formula; case; functional; remark; result
bare W(110); "reaction Hf(NEtMe)4 → Hf(NEtMe)3* + NEtMe* (Hf(NEtMe)4 = tetrakis(ethylmethylamido)hafnium) at a full inhibitor layer of 3-hexyne (bound by hexyne → C6H9* + ½ H2; 3.4 per nm²), 1.48 nm² cell"; optB88-vdW//r²SCAN+rVV10; "not checked against measurements; from a constrained structure, not a true saddle"; "E_TS − E(separated reactants) 4.77 eV; activation barrier relative to the adsorbed state 5.83 eV; change in transition-state energy due to the inhibitor (inhibited − uninhibited, most favorable site on each) 7.45 eV"
amorphous Si₃N₄ with 4.3 NH₂ and 4.3 NH per 100 Å² of surface; "reaction C11H19O2* + H2 → Hthd + H* at a full inhibitor layer of 2,2,6,6-tetramethyl-3,5-heptanedione (enol) (bound by Hthd + NH2* → C11H19O2* + NH3; 1.7 per nm²), surface cell area 1.16 nm²"; rev-vdW-DF2//r²SCAN+rVV10; "r2SCAN+rVV10 missed its lab check on layers' densities and losses; crowded by its periodic images; its edge-sharing tetrahedra may be unusually reactive; one patch of a glass that a learned potential made; the slab has a lower form"; "E_TS − E(separated reactants) 1.79 eV; max ΔE‡ from a minimum on the path 1.66 eV"
bare Ru(0001); "reaction Hf(MeCp)2Me(OMe) → Hf(MeCp)2(OMe)* + Me* (Hf(MeCp)2Me(OMe) = methoxo(methyl)bis(methylcyclopentadienyl)hafnium) at a full inhibitor layer of acetic acid (bound by AcOH → C2H3O2* + ½ H2; 7.6 per nm²), 1.57 nm² cell"; rev-vdW-DF2//r²SCAN+rVV10; "not checked against measurements; a surface atom is drawn up, over an unknown barrier; from a constrained structure, not a true saddle"; "E_TS − E(separated reactants) 5.11 eV; activation barrier relative to the adsorbed state 5.60 eV; change in transition-state energy due to the inhibitor (inhibited − uninhibited, most favorable site on each) 6.31 eV"
bare TiN(100); "reaction Ru(chd)(CO)3 → Ru(chd)(CO)2* + CO* (Ru(chd)(CO)3 = tricarbonyl(1,3-cyclohexadiene)ruthenium) at a full inhibitor layer of acetylacetone (enol) (bound by Hacac → C5H7O2* + ½ H2; 3.4 per nm²), 1.78 nm² cell"; optB88-vdW//r²SCAN+rVV10; "not checked against measurements; from a constrained structure, not a true saddle"; "E_TS − E(separated reactants) 2.69 eV; change in transition-state energy due to the inhibitor (inhibited − uninhibited, most favorable site on each) 3.43 eV"
hydroxylated ZrO₂(-111) in the monoclinic phase, with 4.5 bridging OH/nm²; "reaction Zr(NMe2)4 → Zr(NMe2)3* + NMe2* (with further changes of bonds; Zr(NMe2)4 = tetrakis(dimethylamido)zirconium), surface cell area 1.33 nm²"; HSE06-D3(BJ)//r²SCAN+rVV10; "r2SCAN+rVV10 missed its lab check on barriers; a lower path may exist"; E_TS − E(separated reactants) -1.95 eV
amorphous Si₄₀O₄₀N₁₈C₁₀H₁₄ cell representing SiOCN with 11 at.% H; reaction Si-N + NH3 → Si-NH2 + H-N of one molecule with one Si-N bond, one representative bond, length 1.77 Å, reacting Si center with 1 O and 3 N neighbors, departing N with 3 Si at 119° and 122° relative to the bond; PBE0-D3(BJ) on r²SCAN+rVV10 geometries; "barely checked against measurements; the glass is a bond-switching model; probably about 0.2 eV too low, to judge by coupled cluster on molecules; the highest of 2 saddles"; "ΔE‡ (relative to the separated gas molecule and glass) 2.56 eV; transition-state energy above the molecule's lowest state beside the bond 3.09 eV"
amorphous TiO₂ with 4.1×10¹⁴ OH/cm²; "reaction [C2H3O2]* + MoCl5 → Cl* + [C2H3O2]MoCl4* at a full inhibitor layer of acetic acid (bound by AcOH + OH* → C2H3O2* + H2O; 4.1 per nm²), less one molecule per cell,, surface cell area 1.46 nm²"; HSE06-D3(BJ)//r²SCAN+rVV10; "not checked against measurements; an unconfirmed saddle; one patch of a glass that a learned potential made; other bonds change too"; "E_TS − E(separated reactants) -0.13 eV; activation barrier relative to the adsorbed state 1.25 eV"
clean Co(0001) surface; "reaction Hf(NMe2)4 → C8H23HfN4* + H* (by C-H scission; Hf(NMe2)4 = tetrakis(dimethylamido)hafnium) at a full inhibitor layer of ethanol (bound by EtOH → C2H5O* + ½ H2; 5.4 per nm²), less one molecule per cell,, surface cell area 1.47 nm²"; optB88-vdW//r²SCAN+rVV10; "not checked against measurements; the reference layer relaxed to a lower form"; "E_TS − E(separated reactants) 0.50 eV; activation barrier relative to the adsorbed state 1.34 eV; energy change of reaction from isolated reactants to adsorbed products 0.00 eV"
amorphous SiO₂ with 4.1×10¹⁴ OH/cm²; "reaction O-H* + Ru(acac)2(CO)2 → O-Ru(acac)(CO)2* + Hacac (Ru(acac)2(CO)2 = bis(acetylacetonato)dicarbonylruthenium) at a full inhibitor layer of acetic acid (bound by AcOH + OH* → C2H3O2* + H2O; 3.4 per nm²), surface cell area 1.45 nm²"; optB88-vdW//r²SCAN+rVV10; "not checked against measurements; from a constrained structure, not a true saddle; one patch of a glass that a learned potential made; other bonds change too; the slab has a lower form"; "E_TS − E(separated reactants) 0.87 eV; change in transition-state energy due to the inhibitor (inhibited − uninhibited, most favorable site on each) 1.39 eV"
amorphous phase of Y₂Si₂O₇; reaction Y-O + H2O → Y-OH + H-O of one molecule with one Y-O bond, single 2.32 Å bond chosen for low E_TS, 8 O around the attacked Y, 1 Si and 2 Y around the leaving O, whose other bonds make 100° and 163° with this one; r²SCAN+rVV10; "barely checked against measurements; a learned potential made the glass; other bonds change too; probably about 0.2 eV too low, to judge by coupled cluster on molecules; the search is unsure in glasses with a metal; the attacked bond doesn't fully break"; "ΔE‡ (relative to the separated gas molecule and glass) -1.12 eV; transition-state energy above the molecule's lowest state beside the bond 0.62 eV"
amorphous phase of AlN; reaction Al-N + H2 → Al-H + H-N of one molecule with one Al-N bond, 2 typical bonds, averaged; r²SCAN+rVV10; "barely checked against measurements; a learned potential made the glass; probably about 0.2 eV too low, to judge by coupled cluster on molecules; the search is unsure in glasses with a metal; many such bonds gave no path; the molecule may have easier ways to react; at some sites the attacked bond doesn't fully break"; ΔE‡ (relative to the separated gas molecule and glass) 2.42 eV
amorphous HfO₂ with 6.7×10¹⁴ OH/cm²; "reaction O-H* + HfI4 → O-HfI3* + HI at a full inhibitor layer of butylphosphonic acid (bound by BuPO3H2 + OH* → PC4H10O3* + H2O; 3.3 per nm²), surface cell area 1.19 nm²"; ωB97M-V//r²SCAN+rVV10; "not checked against measurements; from a constrained structure, not a true saddle; one patch of a glass that a learned potential made; the true top may be higher"; "E_TS − E(separated reactants) 0.34 eV; activation barrier relative to the adsorbed state 1.08 eV; change in transition-state energy due to the inhibitor (inhibited − uninhibited, most favorable site on each) 2.60 eV"